BaCa2PtO5 in Immm
functional: r2SCAN meta-GGA
field gradient Vzz (Ba): 13.6 ×10²¹ V/m²
field gradient's asymmetry (Ba): 0.14
quadrupole coupling size (Ba): 77.4 MHz
highest NQR line (Ba): 38.8 MHz
field gradient Vzz (Ca): -2.14 ×10²¹ V/m²
field gradient's asymmetry (Ca): 0.66